Simulation summary

Calculations on RhAl2 [#225] with LDA (VWN) yield a DOS within ~0.2 eV of E_F of 0.476 states/eV per atom and a ⟨v_F⟩ of 8.056 10⁵ m/s.
Calculations on VMoS5 [I4mm] with DFT-LDA yield a DOS within ~0.2 eV of E_F of 0.669 states/eV per atom.
With DFT (PBEsol), we obtain for hexagonal tantalum disilicide a DOS within ~0.2 eV of E_F of 0.342 states/eV per atom.
Calculations on Hf2Rh [#140] with AM05 yield a DOS within ~0.2 eV of E_F of 1.181 states/eV per atom.
Calculations on SnMoS4 [P3m1] with r2SCAN meta-GGA yield a DOS within ~0.2 eV of E_F of 0.226 states/eV per atom.
With WC, we obtain for InCuO [#67] (at 15 GPa) a DOS within ~0.2 eV of E_F of 0.198 states/eV per atom.
With DFT-LDA, we obtain for AgSn2 [Fm-3m] (remark: doubtful) a DOS within ~0.2 eV of E_F of 0.518 states/eV per atom and a ⟨v_F⟩ of 10.36 10⁵ m/s.
With DFT (PBE), we obtain for CrN [P63/mmc] a DOS within ~0.2 eV of E_F of 0.714 states/eV per atom.
With DFT (PBE), we obtain for LaPd2Si2 [#139] (biaxially strained by +1.5% in the (001) plane) a DOS within ~0.2 eV of E_F of 0.488 states/eV per atom, an E(ε) − E(0) of 3.766 meV/atom and a mean in-plane normal stress in the tension-positive convention of 2.272 GPa.
Calculations on NiFe [R-3m] (+0.5% biaxial strain in the (0001) plane) with DFT (PBEsol) yield a DOS within ~0.2 eV of E_F of 0.910 states/eV per atom, a ⟨v_F⟩ of 3.435 10⁵ m/s, a degree of spin polarisation around E_F of -47.95 %, a largest local magnetic moment (spin contribution) of 2.409 μB and a mean in-plane normal stress in the tension-positive convention of 2.085 GPa. In experiments on unstrained Fe0.5Ni0.5 (alloy, Fm-3m), the ordered moment is 2.6 μB (for Fe, neutron diffraction and magnetometry).
Calculations on Fe3CoPt4 [#12] (+1% uniaxial deformation along [001]) with DFT (PBE) yield a DOS within ~0.2 eV of E_F of 0.641 states/eV per atom, a degree of spin polarisation around E_F of -40.75 %, a largest local magnetic moment (spin contribution) of 3.026 μB, an E(ε) − E(0) of 1.065 meV/atom and a uniaxial normal stress (compression negative) of 2.546 GPa.
With DFT (PBEsol), we obtain for HfNb4N5 [Immm] (at 4 GPa) a DOS within ~0.2 eV of E_F of 0.353 states/eV per atom.